Simulation summary

rhombohedral YbOCl (space group R-3m), uniaxial strain ε = -1% along [11-20]
functional: rev-vdW-DF2
remark: 4f levels left out
hole effective mass (harmonic mean over directions): 1.963 mₑ
strain energy: 0.758 meV per atom
applied uniaxial stress (σ > 0 for tension): -1.234 GPa